RbKAuAs (P2$_1$/m) by DFT (PBEsol) → formation enthalpy -0.47 eV per atom
Sn$_3$SeTe$_2$ (P$\bar{3}$m1), -0.5% [0001] uniaxial strain by DFT (PBEsol) (remark: without LO-TO splitting) → highest-frequency Γ mode without LO–TO splitting 142 cm-1
SrMg$_6$Al$_2$ (P4/mmm), biaxial ε$_∥$ = +0.75%, (001) plane by TM → theoretical band gap E$_g$ 0.00 eV
PdNa2I6 (R-3) by r2SCAN+D3(BJ) → volume per atom 34.5 Å³ per atom
Fe2TlS2 (I4/mmm) by DFT (PBEsol) → formation enthalpy -0.50 eV per atom
BiAs3Se6 (P21/m), -0.75% biaxial strain in the (001) plane by DFT (PBEsol) → volume per atom 24.4 Å³ per atom
Nb$_3$RhCo$_4$Ir$_4$ (P2/m) by PET-OMat-S (machine-learned potential) → lowest zone-centre optic mode frequency (negative when imaginary) 92.27 cm-1
Y$_6$Ir$_3$CoNi$_2$Zn$_3$ (Imm2), -1.5% [001] uniaxial strain by DFT (PBEsol) → average DOS within approximately ±0.4 eV of the Fermi level 0.678 states/eV per atom, E$_{strain}$ 1.586 meV per atom, uniaxial stress (+ tensile, − compressive) -1.733 GPa
CdZn4S2Se3 (I-4m2) by DFT (PBEsol) → stiffness matrix element C13 56.53 GPa, stiffness matrix element C33 90.64 GPa, stiffness matrix element C44 36.02 GPa, ν$_H$ 0.325, polycrystalline longitudinal sound velocity 4.508 km/s, polycrystalline transverse sound velocity 2.295 km/s
K$_3$Mg$_2$F$_7$ (I4/mmm) by DFT (r2SCAN) → reflectance at 589 nm 2.858 %, refractive index at 589 nm 1.407, imaginary refractive index (589 nm) 0.000, refractive index at 193 nm 1.482, imaginary refractive index (193 nm) 0.000
Cu$_2$SiSe$_3$ (Cc) by DFT (LDA) (remark: doubtful: it includes the strain energy of another functional's geometry) → formation enthalpy -0.26 eV per atom
Sn5S2Se8 (C2/m) by rev-vdW-DF2 → volume per atom 25.7 Å³ per atom